First-principles data

U2Pt2In(100) slab (P4/mbm, no. 127), 3.8-Å-thick slab | r2SCAN meta-GGA (remark: not the ground state) | density of states within about 0.2 eV of the Fermi level 1.158 states/eV per atom | spin polarisation near the Fermi level 27.11 % | largest spin moment on one atom 2.723 μB
Zr2InAl(100) slab (I4/mmm, no. 139), 8.6-Å-thick slab | HSE06 hybrid DFT | calculated band gap 0.00 eV
Sc4WRu5(110) slab (P4/mmm, no. 123), 8.9-Å-thick slab | HISS | work function 4.15 eV
Ti2MoGe2Si4 (C222, no. 21) | DFT (PBEsol) (remark: without LO-TO splitting) | highest zone-center phonon frequency 406 cm⁻¹
LaScNi10 (Pmmm, no. 47), neutral v_Ni center (site 2 of 5), periodic cell with 24 atoms | r2SCAN meta-GGA | mean outward shift of the defect site's first shell of neighbours 0.027 Å | largest shift of a host atom 0.049 Å
Mn4ZnGaC2 (P-6m2, no. 187) | BEEF-vdW (remark: doubtful: it includes the strain energy of another functional's geometry) | formation energy -0.12 eV per atom
SrIrIn4 (Pmma) | r2SCAN meta-GGA | density of states within about 0.4 eV of the Fermi level 0.277 states/eV per atom
Nb2TiSe6, 2D sheet | r2SCAN meta-GGA | work function 5.17 eV
Zr2AuAl2 (P4/mbm, no. 127) | HISS+SOC | calculated band gap 0.00 eV
Zr2Fe3Si(10-10) slab (P63/mmc, no. 194), 4.3-Å-thick slab | HSE06 hybrid DFT (remark: doubtful: it includes the strain energy of another functional's geometry) | surface energy 2.18 J/m²
CaAg2S2 (P-3m1) | SevenNet-0 (machine-learned potential) (remark: without LO-TO splitting) | highest zone-center phonon frequency 252 cm⁻¹
Cs2LiMnH6 (P-3m1, no. 164), O_H center, with 5.56% oxygen | PBEsol+SOC | net spin moment of the cell 6.999 μB | largest spin moment on one atom 2.530 μB | largest orbital moment on one atom, in size 0.014 μB
Cs2PbTe2 (C2/c) | r2SCAN meta-GGA | lattice constant a 11.44 Å | lattice constant b 15.76 Å | lattice constant c 7.873 Å
Mo3RuFe8 (P3m1) | DFT (PBEsol) | lattice constant a 4.602 Å | lattice constant c 7.587 Å
CaRuCoAs2 (I-4m2, no. 119) | r2SCAN meta-GGA (remark: doubtful: it includes the strain energy of another functional's geometry) | formation energy -0.64 eV per atom
UBi (Fm-3m, no. 225) | r2SCAN meta-GGA | net magnetic moment 1.49 μB per atom